low-density amorphous InGaZnO4 (5.53 g/cm³), O atom (bonded to 1 In, 1 Ga and 2 Zn; 3.42 Å from the defect) at an O vacancy (charge +2; the missing O was bonded to 2 Ga and 1 Zn; nearest metals Ga at 1.8 Å, Zn at 2.0 Å, Ga at 2.1 Å, Ga at 3.3 Å and Ga at 3.7 Å); HSE06 on r2SCAN geometries (remark: such values missed their lab check; a learned potential made the glass; the sign means little, as η is near 1); quadrupole coupling C_Q of ¹⁷O 2.76 MHz